Computed values

Calculations on glassy Al21.3Hf16.1O59.5N3.1 with r²SCAN+rVV10 (remark: a learned potential made the glass; this method failed its lab check; its conductivities tend to be low) yield a Allen-Feldman thermal conductivity (100 K) of 0.360 W/(m K), a Allen-Feldman thermal conductivity (150 K) of 0.543 W/(m K), a Allen-Feldman thermal conductivity (200 K) of 0.694 W/(m K), a Allen-Feldman thermal conductivity (250 K) of 0.810 W/(m K), a Allen-Feldman thermal conductivity (400 K) of 1.01 W/(m K) and a Allen-Feldman thermal conductivity (500 K) of 1.07 W/(m K).

With r²SCAN+rVV10, we obtain for glassy arsenic-selenium-sulfur (34 at.% As, 32 at.% Se and 34 at.% S) (remark: a learned potential made the glass; this method failed its lab check; its conductivities tend to be low) a Allen-Feldman thermal conductivity (600 K) of 0.157 W/(m K).

With r²SCAN+rVV10, we obtain for glassy Hf31.7Si1.7O66.7 (remark: a learned potential made the glass; this method failed its lab check; its conductivities tend to be low) a Allen-Feldman thermal conductivity (600 K) of 0.959 W/(m K).

Calculations on glassy Al25.3Ta8.7Ti2.2O63.9 with r²SCAN+rVV10 (remark: a learned potential made the glass; this method failed its lab check; its conductivities tend to be low) yield a Allen-Feldman thermal conductivity (600 K) of 1.28 W/(m K).

With r²SCAN+rVV10, we obtain for amorphous Ge50Sb11Se39 (remark: a learned potential made the glass; this method failed its lab check; its conductivities tend to be low) a Allen-Feldman thermal conductivity (100 K) of 0.181 W/(m K), a Allen-Feldman thermal conductivity (150 K) of 0.194 W/(m K), a Allen-Feldman thermal conductivity (200 K) of 0.200 W/(m K), a Allen-Feldman thermal conductivity (250 K) of 0.203 W/(m K), a Allen-Feldman thermal conductivity (400 K) of 0.206 W/(m K) and a Allen-Feldman thermal conductivity (500 K) of 0.207 W/(m K).

With r²SCAN+rVV10, we obtain for glassy Sn25.5Ga5.9In3.5O65.1 (remark: a learned potential made the glass; this method failed its lab check; its conductivities tend to be low) a Allen-Feldman thermal conductivity (600 K) of 0.904 W/(m K).

Calculations on glassy Sn11.3Zn11.3In10.9Ge5.4O61.1 with r²SCAN+rVV10 (remark: a learned potential made the glass; this method failed its lab check; its conductivities tend to be low) yield a Allen-Feldman thermal conductivity (100 K) of 0.428 W/(m K), a Allen-Feldman thermal conductivity (150 K) of 0.555 W/(m K), a Allen-Feldman thermal conductivity (200 K) of 0.640 W/(m K), a Allen-Feldman thermal conductivity (250 K) of 0.699 W/(m K), a Allen-Feldman thermal conductivity (400 K) of 0.790 W/(m K) and a Allen-Feldman thermal conductivity (500 K) of 0.818 W/(m K).

With r²SCAN+rVV10, we obtain for glassy germanium-tellurium-selenium-sulfur (14 at.% Ge, 34 at.% Te, 30 at.% Se and 22 at.% S) (remark: a learned potential made the glass; this method failed its lab check; its conductivities tend to be low) a Allen-Feldman thermal conductivity (100 K) of 0.119 W/(m K), a Allen-Feldman thermal conductivity (150 K) of 0.124 W/(m K), a Allen-Feldman thermal conductivity (200 K) of 0.127 W/(m K), a Allen-Feldman thermal conductivity (250 K) of 0.128 W/(m K), a Allen-Feldman thermal conductivity (400 K) of 0.129 W/(m K) and a Allen-Feldman thermal conductivity (500 K) of 0.129 W/(m K).